According to DFT-r2SCAN, Nb3Mo3AlSn (R3) has a shear modulus of elasticity of 94 GPa and a Young modulus of 244 GPa.
At the r²SCAN+U level, PbCu2O2 (C2/c) shows a shear modulus of elasticity of 20 GPa and a Young modulus of 53 GPa.